Calculated properties

When Ta$_{4}$NbMoC$_{2}$N$_{4}$ [P3m1] is calculated with MACE-MPA-0 (machine-learned potential), the K$_{0}$ is 339 GPa.
When tetragonal LaOBiS$_{2}$ (-0.75% axial strain in the [110] direction) is calculated with PBE+D3(BJ), the average volume per atom is 22.4 A^3/atom.
We ran DFT (PBE) on Cd$_{2}$AsCl [P3m1] and found that its a is 4.513 Å, its length of lattice vector c is 7.102 Å, its D$_{calc}$ is 4.442 g/cm^3 and its average nearest-neighbour interatomic distance is 2.650 Å.
When Li$_{7}$NbO$_{6}$ [R3] is calculated with vdW-DF-cx, the theoretical lowest direct band-gap energy E$_{dir}$ is 4.076 eV.
When Al2SeS [P-6m2] is calculated with PBE+D3(BJ), the c$_{13}$ is 9.58 GPa, the c$_{33}$ is 36.55 GPa and the c$_{44}$ is 9.24 GPa.
We ran r2SCAN meta-GGA on elpasolite K$_{2}$NaAlF$_{6}$ (ε$_{biax}$ = +1% in the (111) plane) and found that its lowest ω$_{opt}$(Γ) (< 0 if imaginary) is 55.79 cm^-1, its mean clamped-ion dielectric constant is 1.938, its long-wavelength refractive index n$_{∞}$ averaged over polarisation directions is 1.392 and its refractive index difference n$_{e}$ − n$_{o}$ is 0.000. Experiment gives unstrained K2NaAlF6 (elpasolite, Fm-3m) a refractive index of 1.376 (at 589 nm).
When FeIrNi$_{2}$ [Fm$\bar{3}$m] is calculated with MACE-MPA-0 (machine-learned potential), the c$_{11}$ is 159.1 GPa, the c$_{12}$ is 244.2 GPa and the c$_{44}$ is 110.6 GPa.
We ran MS2 on W$_{6}$CoCu [Pm$\bar{3}$] (remark: doubtful) and found that its average volume per atom is 14.4 A^3/atom.
We ran HSE06@PBE on a two-dimensional crystal of AlTe and found that its theoretical lowest direct band-gap energy E$_{dir}$ is 2.472 eV.
When Co2SiO4 [Fd-3m] (-0.5% biaxial strain in the (001) plane) is calculated with rigid-ion Morse (force field), the E$_{strained}$ − E$_{unstrained}$ is 0.447 meV atom⁻¹ and the average in-plane stress (tensile positive) is -1.493 GPa.
When LaCuOSe [P4/nmm] (-1.5% biaxial strain in the (110) plane) is calculated with PBEsol0, the theoretical lowest direct band-gap energy E$_{dir}$ is 3.302 eV. In experiments on unstrained LaCuOSe (ZrCuSiAs type, P4/nmm), the band gap is 2.8 eV.
We ran DFT (PBEsol) on TiYAl$_{2}$O$_{6}$ [P4/mmm] (at 20 GPa) and found that its net magnetization is 0.10 μB/atom.
When B2 RhAl [Pm$\bar{3}$m] is calculated with MACE-MPA-0 (machine-learned potential), the K$_{0}$ is 204 GPa.
We ran DFT (PBEsol) on SnS$_{2}$ [I4/m] (-0.75% axial strain in the [001] direction) and found that its theoretical band gap is 0.32 eV. When unstrained SnS2 (hexagonal, P-3m1) is measured, the band gap is 2.3 eV.
When ScInAl2Se6 [R3] is calculated with DFT (PBEsol) (remark: doubtful), the electron effective mass is 0.16 mₑ.
When PbGe$_{9}$ [Imm2] is calculated with DFT (PBE), the heat of formation is 0.07 eV/atom.